Calculated properties

Formula & Case & Theory & Remark & Result \\
\hline
titanium-doped ZrO2 in the polar Pca2_1 phase, Ti on 12.5% of cation sites & (111) film at 0% biaxial strain, one quasi-random Zr28Ti4O64 cell, lowest unconstrained path found for polarization reversal in 32 formula units & r2SCAN+rVV10 & - & volume per cation site (at the transition state) 33.65 Å³; theoretical band gap (at the transition state) 3.7 eV \\
antimony-doped AlN, rocksalt phase, doping level 8.33% of cation sites & stress-free, one quasi-random Al44Sb4N48 cell & r2SCAN+rVV10 & - & volume per cation site 17.86 Å³ \\
Mg- and Ta-codoped o-ZrO2 (Pca2₁), Mg at 6.25% and Ta at 12.5% of the cation sublattice & stress-free, one quasi-random Zr26Ta4Mg2O64 cell, uniform polarization reversal through the tetragonal structure & r2SCAN+rVV10 & - & volume per cation site (at the transition state) 33.60 Å³; theoretical band gap (at the transition state) 4.1 eV \\
Pca2₁ ZrO2 with an uncompensated oxygen-vacancy concentration of 1.56% of the O sublattice & (111) film at +2% biaxial strain, Zr32O63 cell, uniform polarization reversal through the tetragonal structure & r2SCAN+rVV10 & - & volume per cation site (at the transition state) 34.48 Å³; theoretical band gap (at the transition state) 1.7 eV \\
antipolar orthorhombic (Pbca) ZrO2 with uncompensated vacancies on 3.12% of the O sites & clamped to the polar phase's (001) plane at +2% biaxial strain, in its own lowest orientation, Zr32O62 cell & r2SCAN+rVV10 & - & volume per cation site 34.30 Å³; mean in-plane stress (positive if tensile) 7.6 GPa \\
wurtzite Al0.75Sc0.25N with Hf on 6.25% of the cation sites and compensating vacancies on 2.08% of the cation sites & (0001) film at -2% biaxial strain, one quasi-random Al32Sc12Hf3N48 cell, lowest unconstrained path found for polarization reversal in 48 formula units & r2SCAN+rVV10 & - & volume per cation site (at the transition state) 22.64 Å³; c/a ratio (at the transition state) 1.584; theoretical band gap (at the transition state) 2.6 eV \\
sphalerite-structure GaN:(Zn,Ge) with 16.7 at.% Zn and 16.7 at.% Ge relative to all cations & stress-free, one quasi-random Ga32Zn8Ge8N48 cell & r2SCAN+rVV10 & - & volume per cation site 22.68 Å³ \\
layered hexagonal ZnS alloyed with Mg (25% of the cation sublattice), flat layers imposed & stress-free, one quasi-random Zn36Mg12S48 cell & r2SCAN+rVV10 & - & volume per cation site 39.56 Å³; c/a ratio 1.398 \\
Ta- and N-doped o-ZrO2 (Pca2₁), Ta on 6.25% of cation sites and N on 3.12% of anion sites & stress-free, one quasi-random Zr30Ta2O62N2 cell, lowest unconstrained path found for polarization reversal in 32 formula units & r2SCAN+rVV10 & - & volume per cation site (at the transition state) 33.88 Å³; theoretical band gap (at the transition state) 4.1 eV \\
polar orthorhombic (Pca21) Hf0.5Zr0.5O2 with Ga on 12.5% of the cation sites and compensating vacancies on 3.12% of the O sites & (001) film at +2% biaxial strain, one quasi-random Hf14Zr14Ga4O62 cell, uniform polarization reversal with oxygen crossing the cation planes, through Pbcm & r2SCAN+rVV10 & the polar phase is strongly distorted; includes an atom's hop to another site & volume per cation site (at the transition state) 33.45 Å³; theoretical band gap (at the transition state) 3.7 eV \\
Sr/Nb co-doped orthorhombic Pbcn HfO2 with 3.12% Sr and 6.25% Nb on the cation sites & stress-free, one quasi-random Hf29Nb2SrO64 cell & r2SCAN+rVV10 & - & volume per cation site 36.50 Å³ \\
wurtzite AlN with Sr on 4.17% of the cation sites and Ti on 4.17% of the cation sites & stress-free, one quasi-random Al44Sr2Ti2N48 cell, lowest unconstrained path found for polarization reversal in 48 formula units & r2SCAN+rVV10 & - & volume per cation site (at the transition state) 21.91 Å³; c/a ratio (at the transition state) 1.602; theoretical band gap (at the transition state) 2.5 eV \\
polar orthorhombic (Pca21) ZrO2 with Al on 6.25% of the cation sites and Ta on 6.25% of the cation sites & clamped to the polar phase's (001) plane at 0% biaxial strain, in its own lowest orientation, one quasi-random Zr28Al2Ta2O64 cell & r2SCAN+rVV10 & - & volume per cation site 33.45 Å³; mean in-plane stress (positive if tensile) 0.0 GPa \\
layered hexagonal AlN alloyed with B and Lu (16.7% and 16.7% of the cation sublattice, respectively), flat layers imposed & stress-free, one quasi-random Al32B8Lu8N48 cell & r2SCAN+rVV10 & - & volume per cation site 21.40 Å³; c/a ratio 1.420 \\
antipolar orthorhombic (Pbca) Hf0.5Zr0.5O2 with La on 3.12% of the cation sites and P on 3.12% of the cation sites & stress-free, one quasi-random Hf15Zr15LaPO64 cell & r2SCAN+rVV10 & - & volume per cation site 33.83 Å³ \\
layered hexagonal Al0.67Sc0.33N (flatness imposed) with an As content of 4.17% on the anion sublattice & stress-free, one quasi-random Al32Sc16N46As2 cell & r2SCAN+rVV10 & - & volume per cation site 22.52 Å³; c/a ratio 1.231 \\
tin-doped Hf0.5Zr0.5O2 in the polar Pca2_1 phase, Sn on 6.25% of cation sites & (001) film at 0% biaxial strain, one quasi-random Hf15Zr15Sn2O64 cell, uniform polarization reversal through the tetragonal structure & r2SCAN+rVV10 & - & volume per cation site (at the transition state) 33.61 Å³; theoretical band gap (at the transition state) 4.6 eV \\
polar orthorhombic (Pca21) HfO2 with Y on 6.25% of the cation sites and compensating vacancies on 1.56% of the O sites & (111) film at +1% biaxial strain, one quasi-random Hf30Y2O63 cell, uniform polarization reversal with the polar and spacer layers swapping roles & r2SCAN+rVV10 & another path to the same state is lower & volume per cation site (at the transition state) 35.13 Å³; theoretical band gap (at the transition state) 4.1 eV \\
polar orthorhombic (Pca21) Hf0.5Zr0.5O2 with Lu on 6.25% of the cation sites and compensating vacancies on 1.56% of the O sites & (111) film at -2% biaxial strain, one quasi-random Hf15Zr15Lu2O63 cell, uniform polarization reversal with the polar and spacer layers swapping roles & r2SCAN+rVV10 & - & volume per cation site (at the transition state) 33.23 Å³; theoretical band gap (at the transition state) 4.1 eV \\
Ca-substituted wurtzite Zn0.67Mg0.33O (4.17% cation-site substitution) & stress-free, one quasi-random Zn30Mg16Ca2O48 cell, lowest unconstrained path found for polarization reversal in 48 formula units & r2SCAN+rVV10 & - & volume per cation site (at the transition state) 22.90 Å³; c/a ratio (at the transition state) 1.328; theoretical band gap (at the transition state) 2.2 eV \\
layered hexagonal (held flat) GaN with Mg on 16.7% of the cation sites and Ti on 16.7% of the cation sites & clamped to the wurtzite phase's (0001) plane at +2% biaxial strain, one quasi-random Ga32Mg8Ti8N48 cell & r2SCAN+rVV10 & - & volume per cation site 21.87 Å³; c/a ratio 1.414; mean in-plane stress (positive if tensile) -11.1 GPa \\
sphalerite-structure Al0.67Sc0.33N:(Ca,Si) with 8.33 at.% Ca and 8.33 at.% Si relative to all cations & stress-free, one quasi-random Al24Sc16Si4Ca4N48 cell & r2SCAN+rVV10 & - & volume per cation site 24.02 Å³ \\